formula, space group, system, functional, remark, result
MoTi, -, "thin film exposing the (010) face, about 12 Å thick ({110} on the underlying cubic axes), with Al for the outermost Ti", optB88-vdW, -, average DOS within approximately ±0.2 eV of the Fermi level 0.962 states/eV per atom
η2-CuAl (100) surface, -, 6.0 Å film, revPBE, -, average DOS within approximately ±0.2 eV of the Fermi level 0.433 states/eV per atom
PtAs2, No. 164, -, PBE, -, average DOS within approximately ±0.2 eV of the Fermi level 0.459 states/eV per atom; average band velocity magnitude at E_F 9.805 10⁵ m/s
PdNiSi2, Pmn21, "(100) surface, 8.5 Å film", r2SCAN, -, average DOS within approximately ±0.2 eV of the Fermi level 0.375 states/eV per atom
NiCoO4, No. 10, "isolated sheet, 1 layer", PBEsol, -, average DOS within approximately ±0.2 eV of the Fermi level 0.455 states/eV per atom; spin polarisation in the vicinity of the Fermi level -91.46 %; maximum local spin moment 0.765 μ_B
MnFeSSe (11-20) surface, No. 160, 3.5 Å film, PBEsol, doubtful, average DOS within approximately ±0.2 eV of the Fermi level 0.706 states/eV per atom; spin polarisation in the vicinity of the Fermi level -33.35 %
W, -, "thin film exposing the (001) face, about 8 Å thick, with Ag for the outermost W", RPBE, -, average DOS within approximately ±0.2 eV of the Fermi level 0.886 states/eV per atom
InBNSb, R3m, "(11-20) surface, 5.4 Å film", r2SCAN, -, average DOS within approximately ±0.2 eV of the Fermi level 0.289 states/eV per atom